DFT results

SrCd2Sn2 (P21/m) was studied in HSE06, where its volume equals 28.5 Å³ per atom.
SnAl2GaCoSc3Ge (Ima2) was studied in r2SCAN, where its volume equals 17.8 Å³ per atom.